compound & system & functional & remark & energy of the proposed path's top above the adsorbed reactant [eV] \\
\hline
SiH$_{3}$Cl* → SiH$_{2}$Cl* + H* on NiSi(111) (Ni/Si-terminated) with 1.3 nm⁻² of preadsorbed N,N'-diisopropylacetamidinate & 1.54 nm² cell, iPr-amd: N,N'-diisopropylacetamidinate & rev-vdW-DF2 & this method missed its lab check on clean surfaces' barriers; an adsorbed state may be short-lived; getting through the layer probably has a higher barrier; no saddle, as the path falls straight to the products & 0.17 \\